Computed values

The (001) surface of orthorhombic Bi₂CoY₆ [Imm2, No. 44] was studied in r2SCAN+rVV10, where its surface energy equals 1.06 J/m2.
The (111) surface of HfO2 [Pbcn] was studied in r²SCAN, where its surface energy equals 1.46 J/m2.
Within r²SCAN, the (210) surface of B1 RbBr is found to have a surface energy of 0.19 J/m2.
Within r²SCAN, the (20-1) surface of monoclinic RuGe₂ [C2/m, No. 12] is found to have a surface energy of 1.10 J/m2.